DFT results

Compound & Case & Functional & Remark & Reaction energy with the products still adsorbed, referenced to the separated reactants [eV] \\
\hline
clean Ru(0001) & reaction MoO2Cl2 → MoOCl2* + O* at a full inhibitor layer of 3-hexyne (bound by hexyne → C6H9* + ½ H2; 3.2 per nm²), in-plane cell area 1.57 nm² & rev-vdW-DF2//r2SCAN+rVV10 & not checked against measurements; the inhibitors move aside, over an unknown barrier & -0.50 \\